We ran G0W0 with the Bethe-Salpeter equation (from r²SCAN) on GaSI in Pca2$_{1}$ and found that its computed G0W0+BSE optical gap is 3.49 eV, its lowest direct excitonic transition energy from G₀W₀ and the Bethe–Salpeter equation is 3.49 eV and its computed exciton binding energy E$_{b}$ accounted for in the optical band gap is 0.31 eV.
When C$_{15}$H$_{14}$ON$_{2}$ in P-1 is calculated with G0W0 with the Bethe-Salpeter equation (from r²SCAN), the computed G0W0+BSE optical gap is 4.77 eV, the lowest direct excitonic transition energy from G₀W₀ and the Bethe–Salpeter equation is 4.77 eV, the computed exciton binding energy E$_{b}$ accounted for in the optical band gap is 1.64 eV and the first singlet exciton binding energy using G0W0 levels is 1.64 eV.
We ran G0W0 with the Bethe-Salpeter equation (from r²SCAN) on Hg$_{3}$Cs$_{2}$I$_{8}$ in Cm and found that its computed G0W0+BSE optical gap is 3.03 eV, its lowest direct excitonic transition energy from G₀W₀ and the Bethe–Salpeter equation is 3.03 eV and its first singlet exciton binding energy using G0W0 levels is 0.44 eV.
We ran G0W0 with the Bethe-Salpeter equation (from r²SCAN) on Y$_{2}$P$_{4}$O$_{13}$ in C2/c and found that its computed G0W0+BSE optical gap is 7.73 eV, its lowest direct excitonic transition energy from G₀W₀ and the Bethe–Salpeter equation is 7.76 eV and its computed exciton binding energy E$_{b}$ accounted for in the optical band gap is 1.18 eV.
When SnHf$_{3}$O$_{8}$ in P2 is calculated with G0W0 with the Bethe-Salpeter equation (from r²SCAN) (remark: estimated for the indirect exciton, with the direct one at 5.58 eV), the computed G0W0+BSE optical gap is 5.44 eV.
We ran G0W0 with the Bethe-Salpeter equation (from r²SCAN) on MgGaF5 in C2/c and found that its computed G0W0+BSE optical gap is 9.42 eV, its lowest direct excitonic transition energy from G₀W₀ and the Bethe–Salpeter equation is 9.42 eV and its computed exciton binding energy E$_{b}$ accounted for in the optical band gap is 1.48 eV.
When Al4CO4 in Cmc21 is calculated with G0W0 with the Bethe-Salpeter equation (from r²SCAN) (remark: estimated for the indirect exciton, with the direct one at 5.82 eV), the computed G0W0+BSE optical gap is 5.68 eV.
We ran G0W0 with the Bethe-Salpeter equation (from r²SCAN) on Ga$_{6}$Sr$_{5}$O$_{14}$ in P2$_{1}$/c and found that its computed G0W0+BSE optical gap is 5.09 eV, its lowest direct excitonic transition energy from G₀W₀ and the Bethe–Salpeter equation is 5.11 eV and its computed exciton binding energy E$_{b}$ accounted for in the optical band gap is 0.53 eV.
We ran G0W0 with the Wannier-Mott model (from r²SCAN) on ZnHg$_{3}$S$_{4}$ in P-43m (remark: with the binding by the Wannier-Mott model) and found that its computed G0W0+BSE optical gap is 0.92 eV and its lowest direct excitonic transition energy from G₀W₀ and the Bethe–Salpeter equation is 0.92 eV.
We ran G0W0 with the Bethe-Salpeter equation (from r²SCAN) on K2Mo2O7 in P-1 and found that its computed G0W0+BSE optical gap is 3.80 eV, its lowest direct excitonic transition energy from G₀W₀ and the Bethe–Salpeter equation is 3.80 eV and its computed exciton binding energy E$_{b}$ accounted for in the optical band gap is 2.08 eV.
We ran G0W0 with the Bethe-Salpeter equation (from r²SCAN) on Sn$_{2}$MgO$_{5}$ in Cmcm (remark: estimated for the indirect exciton, with the direct one at 4.22 eV) and found that its computed G0W0+BSE optical gap is 4.06 eV.
When BaB$_{2}$Se$_{6}$ in Cmce is calculated with G0W0 with the Wannier-Mott model (from r²SCAN) (remark: with the binding by the Wannier-Mott model), the computed G0W0+BSE optical gap is 2.95 eV and the lowest direct excitonic transition energy from G₀W₀ and the Bethe–Salpeter equation is 2.95 eV.